Task: estimate the PET-OMAD-S (machine-learned potential) result for AgCuLa₂Mg₂P₄ (space group Cm).
Answer: polycrystalline transverse sound velocity 2.705 km s⁻¹ and Debye temperature from elastic constants 327.7 K

Q: What does MACE-MPA-0 (machine-learned potential) give for ZnHg3S2Se2 (space group C2)?
A: The polycrystalline transverse sound velocity is 1.522 km s⁻¹ and the Debye temperature from elastic constants is 169.8 K.

Q: What does PET-MAD-S 1.6 (machine-learned potential) give for Hf₃Pd₂Sb₆Ta (space group Fmm2)?
A: The polycrystalline transverse sound velocity is 1.933 km s⁻¹ and the Debye temperature from elastic constants is 231.6 K.

Task: estimate the MACE-MPA-0 (machine-learned potential) result for BiO₄Rb₂Sb (space group C2).
Answer: polycrystalline transverse sound velocity 1.582 km s⁻¹ and Debye temperature from elastic constants 184.9 K

Task: estimate the r2SCAN result for CdO₆Sn₂Sr (space group R3).
Answer: polycrystalline transverse sound velocity 2.816 km s⁻¹ and Debye temperature from elastic constants 391.0 K

Task: estimate the SevenNet-l3i5 (machine-learned potential) result for Y4Se3STe2 (space group C2).
Answer: polycrystalline transverse sound velocity 1.995 km s⁻¹ and Debye temperature from elastic constants 208.5 K

Task: estimate the PBEsol result for Cd3SSeTe (space group Cm).
Answer: polycrystalline transverse sound velocity 1.675 km s⁻¹ and Debye temperature from elastic constants 183.2 K

Task: estimate the PET-OMat-S (machine-learned potential) result for La2Lu4CuAg (space group I4mm).
Answer: polycrystalline transverse sound velocity 1.515 km s⁻¹ and Debye temperature from elastic constants 166.6 K